crystal, space group, method, result
Y3Sc2Ag3, "Immm, no. 71", r2SCAN, Fermi-level density of states 0.92 per eV per atom
Zr4CSb2As, P-3m1, r2SCAN, unscreened plasma frequency 3.16 eV; rms band velocity at the Fermi level 4.00 ×10⁵ m/s; ρ·λ 20.5 ×10⁻¹⁶ Ω m²; minimum plasma energy ħω_p 2.79 eV; Drude plasma energy (maximum over directions) 3.33 eV; ρλ along the most favorable axis 18.5 ×10⁻¹⁶ Ω m²
SmPuN2Br, "P21/m, no. 11", r2SCAN, non-4f contribution to the total magnetic moment 0.00 μB per formula unit
Gd5Sn3O, "I4/mcm, no. 140", r2SCAN, bulk modulus K 67 GPa